First-principles data

rhombohedral KLiNb₂O₆ in R3, No. 146; DFT (PBEsol); cell length a 5.547 angstrom; c 13.96 angstrom; ρ 4.392 g/cm³; mean nearest-neighbour (NN) spacing 1.982 angstrom